DFT results

We ran r²SCAN on MgZnO2 (Pmc21) with Cl on 3.12% of the O sites (1.3×10²¹ cm⁻³) (ordered alloy, periodic array of neutral dopants, site beside 2 Mg and 2 Zn, at the undoped r2SCAN lattice, site symmetry m, no spin-orbit coupling) (remark: the same calculation in HSE06 missed its lab check; another form is close in energy, and other methods may prefer it) and found that its calculated change in the band gap on doping (between the host-like band edges) is 0.054 eV.

We ran r²SCAN on GaAs (space group F-43m) doped with 3.4×10²⁰ cm⁻³ Zr occupying 1.56% of the Ga sublattice (periodically doped with neutral impurities, r2SCAN cell parameters from before doping, excluding SOC) (remark: the same calculation in HSE06 missed its lab check; dopant states pin the Fermi level, so the carrier count is an estimate) and found that its calculated change in the band gap on doping (between the host-like band edges) is 0.072 eV.

When cubic SrTiO3 (Pm-3m) with Ge on 12.5% of the Ti sites (2.1×10²¹ cm⁻³) (periodic array of neutral dopants, at the undoped r2SCAN lattice, no spin-orbit coupling) is calculated with LAK on r2SCAN geometries (remark: the same calculation in HSE06 missed its lab check), the calculated change in the band gap on doping (between the host-like band edges) is 0.029 eV.

We ran LAK on r2SCAN geometries on hydrogen-doped Zn₂SnO₄ (P₄₁₂₂) with H substituting on 1.56% of O sites (7.7×10²⁰ cm⁻³) (neutral charge state, periodic dopant images, 3 Zn and 1 Sn nearest neighbours, cell held at the pristine r2SCAN lattice, site symmetry 1, SOC neglected) (remark: the same calculation in HSE06 missed its lab check) and found that its calculated change in the band gap on doping (between the host-like band edges) is 0.124 eV.

We ran r²SCAN on GaP (space group F-43m) doped with 7.7×10²⁰ cm⁻³ Al occupying 3.12% of the Ga sublattice (periodically doped with neutral impurities, r2SCAN cell parameters from before doping, excluding SOC) (remark: the same calculation in HSE06 missed its lab check) and found that its calculated change in the band gap on doping (between the host-like band edges) is 0.005 eV.

We ran TASK on r2SCAN geometries on silicon-doped cubic SrTiO₃ (space group Pm-3m), 3.7% Ti-site substitution, 6.2×10²⁰ cm⁻³ (periodically doped with neutral impurities, r2SCAN cell parameters from before doping, excluding SOC) (remark: the same calculation in HSE06 missed its lab check) and found that its calculated change in the band gap on doping (between the host-like band edges) is -0.033 eV.

We ran HSE06 on r2SCAN+rVV10 geometries on Nb-substituted 2H-MoTe₂ (P63/mmc, 4.17% of Mo replaced, N_Nb = 5.4×10²⁰ cm⁻³) (bulk layered compound, periodic impurities in the neutral charge state, lattice vectors from r2SCAN+rVV10 before doping, SOC off) (remark: this method missed its lab check) and found that its calculated change in the band gap on doping (between the host-like band edges) is -0.046 eV.

We ran HSE06 on r2SCAN geometries on CdTe (space group F-43m) doped with 9.0×10²⁰ cm⁻³ Na occupying 6.25% of the Cd sublattice (neutral dopant repeated periodically, cell clamped at the dopant-free r2SCAN+rVV10 lattice, SO coupling ignored) (remark: this method missed its lab check) and found that its calculated change in the band gap on doping (between the host-like band edges) is 0.113 eV.